{"compound": "isolated Ta adatom on Pd(100)", "method": "GGA-PBEsol", "remark": "the same calculation in r2SCAN+rVV10 missed its lab check on metal adatoms; one such structure, met by chance", "adsorption energy from the free atom, once it has entered or rearranged the surface [eV]": -10.813}
{"compound": "adsorbed Ni monomer on compressively strained Au(111) (3%, biaxial)", "method": "r2SCAN+rVV10", "remark": "this method missed its lab check on metal adatoms; probably depends on the cell's size; one such structure, met by chance", "adsorption energy from the free atom, once it has entered or rearranged the surface [eV]": -3.112}
{"compound": "adsorbed Ta monomer on compressively strained Al(111) (3%, biaxial)", "method": "r2SCAN+rVV10", "remark": "this method missed its lab check on metal adatoms; one such structure, met by chance", "adsorption energy from the free atom, once it has entered or rearranged the surface [eV]": -7.604}
{"compound": "a single Y adatom on bare β-Si3N4(0001)", "method": "r2SCAN+rVV10", "remark": "this method missed its lab check on metal adatoms; the surface is metastable, as it has a lower form; one such structure, met by chance", "adsorption energy from the free atom, once it has entered or rearranged the surface [eV]": -7.860}
{"compound": "isolated Ir adatom on Mg(0001)", "method": "r2SCAN+rVV10", "remark": "this method missed its lab check on metal adatoms; one such structure, met by chance", "adsorption energy from the free atom, once it has entered or rearranged the surface [eV]": -7.833}
{"compound": "single Nb atom adsorbed at the B step edge (triangular microfacet) of Zn(0001)", "method": "r2SCAN+rVV10", "remark": "this method missed its lab check on metal adatoms; probably depends on the cell's size; one such structure, met by chance", "adsorption energy from the free atom, once it has entered or rearranged the surface [eV]": -5.356}